Computed values

crystal; space group; case; theory; remark; result
tetragonal CoDySi; P4/nmm; -; PET-OMat-S (machine-learned potential); -; "single-crystal elastic constant C44 55.38 GPa; Hill-averaged Poisson ratio 0.241; polycrystalline longitudinal sound velocity 4.558 km/s; polycrystalline shear wave velocity 2.663 km/s; Debye temperature derived from elastic moduli 339.9 K"
trigonal MgZn2BaSi2O8; P-3; -; DFT-HSE06; -; "crystallographic density D_x 4.836 g/cm3; mean nearest-neighbor separation 1.801 angstrom; length of lattice vector a 5.149 angstrom; c 7.127 angstrom; average of the 4 shortest interatomic distances from the Zn site 1.974 angstrom"
RbIn2TlSe4; P-6m2; -1% biaxial strain in the (10-10) plane; DFT-r2SCAN; -; "lowest ω_opt(Γ) (< 0 if imaginary) 34.24 1/cm; mean electronic dielectric constant ε_∞ 7.756; mean long-wavelength refractive index 2.785"
tetragonal Ag2MgGeS4; P-42m; -; PET-OMAD-S (machine-learned potential); -; "lowest ω_opt(Γ) (< 0 if imaginary) 38.40 1/cm; average κ_L at 300 K 1.694 W m-1 K-1; basal-plane (⊥ c) lattice thermal conductivity at T = 300 K 1.798 W m-1 K-1; lattice thermal conductivity in the c direction at 300 K 1.484 W m-1 K-1; directionally averaged lattice thermal conductivity at 300 K without isotope scattering 1.706 W m-1 K-1"
hexagonal Al3AuZr3Si2; P-62m; -; DFT (LDA); -; V/N 17 Å3/atom
hexagonal InAg5; P-62m; -; DFT-PBEsol; -; "electronic DOS in a window of about ±0.2 eV centered on the Fermi energy 0.275 states/eV per atom; G_VRH 29.05 GPa; Young's modulus (Voigt–Reuss–Hill average) 80.12 GPa; single-crystal elastic constant C11 154.1 GPa; single-crystal elastic constant C12 104.9 GPa; single-crystal elastic constant C13 74.87 GPa"
tetragonal barium antimonate; P4/mmm; biaxial ε_∥ = +1%, (001) plane; revTPSS; -; electronic DOS in a window of about ±0.2 eV centered on the Fermi energy 0.229 states/eV per atom
BaPdSiGe2; I4mm; -; MACE-MPA-0 (machine-learned potential); -; "single-crystal elastic constant C44 36.93 GPa; Hill-averaged Poisson ratio 0.293; polycrystalline longitudinal sound velocity 4.087 km/s; polycrystalline shear wave velocity 2.210 km/s; Debye temperature derived from elastic moduli 263.4 K"
Sn3Si2Ge4C3; Cm; -; SG4; -; formation enthalpy 0.4 eV/atom
tetragonal ordered In0.8Al0.2Sb; I-4m2; strained +2.25% in shear between [110] and [001]; PET-OMat-S+D3(BJ) (machine-learned potential); without LO-TO splitting; top zone-centre optical mode 303 1/cm
cubic CuMoZr2; Fm-3m; -; DFT-PBEsol; -; V/N 17 Å3/atom
ZnV4GaC2; P-6m2; on the lattice of MgV4GaC2; DFT-PBEsol; -; electronic DOS in a window of about ±0.2 eV centered on the Fermi energy 0.525 states/eV per atom
monoclinic Nb4C2SeSTe2; Cm; biaxial ε_∥ = +1%, (100) plane; rVV10; -; V/N 19 Å3/atom
Zr2Nb2CN3; Cmmm; -; DFT-PBEsol; -; V/N 11 Å3/atom
monoclinic BiInS4; P2/c; -; rSCAN; doubtful: the gap is so narrow that the bands may be inverted; orientationally averaged effective hole mass (harmonic average) 0.206 m_e
KAlMo2O8; P-3m1; -; mBEEF; -; V/N 16 Å3/atom
AlB2N3; Imm2; -; HSE06+BSE; -; "E_b (lowest direct exciton) 0.290 eV; RI at 589 nm (incl. excitons) 2.121"
orthorhombic Tl2AlZn3Y3La3; Imm2; -; DFT-r2SCAN; -; V/N 27 Å3/atom
orthorhombic Mo2Ti2CN; Imm2; -; DFT-r2SCAN; -; formation enthalpy -0.7 eV/atom
orthorhombic Ta4CN3; Cmm2; -; SCAN+rVV10; doubtful: it includes the strain energy of another functional's geometry; formation enthalpy -1.1 eV/atom
Ni2AuIn; P4/mmm; -; DFT-PBEsol; -; "lowest ω_opt(Γ) (< 0 if imaginary) 101.4 1/cm; basal-plane ρ_e-ph at 300 K 13.14 micro-ohm cm; 300 K lattice-scattering resistivity along c 8.341 micro-ohm cm; electron-phonon coupling parameter 0.112; electronic MFP λ_e (T = 300 K) 20.30 nm"
chalcopyrite copper gallium telluride; I-42d; [100] axis strained by +3%, remaining dimensions unchanged; PET-OMat-S (machine-learned potential); -; lowest ω_opt(Γ) (< 0 if imaginary) 54.68 1/cm
CuIn3As2S2; P-4m2; -; SevenNet-l3i5 (machine-learned potential); -; K_0 58 GPa
Ba6ZrSe8; Fm-3m; -; DFT-PBEsol; -; "single-crystal elastic constant C44 15.80 GPa; Hill-averaged Poisson ratio 0.262; polycrystalline longitudinal sound velocity 3.719 km/s; polycrystalline shear wave velocity 2.112 km/s; Debye temperature derived from elastic moduli 212.9 K"